First-principles data

1. cabriite (CuPd<sub>2</sub>Sn): DFT (r2SCAN) N(E) within ~0.4 eV of E<sub>F</sub> 0.445 states/eV per atom
2. Ag<sub>4</sub>Al<sub>3</sub> [I4mm]: mBEEF N(E) within ~0.4 eV of E<sub>F</sub> 0.318 states/eV per atom
3. BaRh<sub>6</sub>Si<sub>4</sub> [P-6m2], Sn replacing Si (9-fold site), 12.5% Sn: DFT (r2SCAN) N(E) within ~0.4 eV of E<sub>F</sub> 0.340 states/eV per atom
4. AlB2-type CrB2 [P6/mmm], Sb substituting for Cr, 1 in 8: hybrid DFT (HSE06) N(E) within ~0.4 eV of E<sub>F</sub> 0.202 states/eV per atom, spin polarization around the Fermi energy 27.70 %, total magnetic moment per cell 17.59 μB, largest local spin magnetic moment μ<sub>spin</sub> 2.796 μB